compound; symmetry; system; theory; remark; result
ScHfSb; P4/nmm, No. 129; tungsten incorporated on the scandium sublattice, 1 in 8; r²SCAN+SOC; doubtful: it includes the strain energy of another functional's geometry; substitution energy E_sub 3.34 eV
WVS3Te; P3m1, No. 156; neutral vacant sulfur site (site 5 of 6), 36-atom cell; PBEsol+DMFT; -; "maximum dynamically screened moment of a d shell in the paramagnetic state 0.735 Bohr magnetons; largest unscreened (instantaneous) d-shell local moment 1.948 Bohr magnetons"
NbCuSe2; P63mc; (11-20) surface, 5.3 Å film; HSE06; -; density of states N(E) averaged over approximately EF ± 0.2 eV 0.332 states/eV per atom
SrLaAuIn; F-43m, No. 216; neutral lanthanum-on-indium antisite, 32-atom cell, from the pure elements; PBEsol; -; formation enthalpy 1.99 eV
ScAgSe2; P-3m1, No. 164; hafnium incorporated on the scandium sublattice, 1 in 9; HSE06; -; "theoretical max. energy gap near EF 1.413 eV; theoretical energy gap between occupied and unoccupied states 0.000 eV"
Bi2Sb2S3; R-3m; -; r²SCAN+rVV10; -; theoretical energy gap between occupied and unoccupied states 0.000 eV
Ni5Ga4Al (101); P4/mmm, No. 123; 8.5 Å film; PBEsol; -; theoretical E_gap 0.00 eV
V4CuTe8 (001); F-43m, No. 216; 16.1 Å film; MS-PBEl; -; theoretical E_gap 0.00 eV
La4BiAs2; P2_1/m, No. 11; neutral neon interstitial defect, 28-atom cell; PBEsol; -; density of states N(E) averaged over approximately EF ± 0.4 eV 0.729 states/eV per atom
Ba2GaAsP; Pmmn, No. 59; -; PBEsol; -; "a-axis lattice constant 4.425 Å; cell parameter along the b axis 8.460 Å; c 7.881 Å"
CdZn2STe2; I-4m2; -; r²SCAN+D3(BJ)-ATM; -; directionally averaged hole effective mass (harmonic mean) 0.256 m_0
MgScIrPt; P4mm; -; SCAN; -; density of states N(E) averaged over approximately EF ± 0.4 eV 0.228 states/eV per atom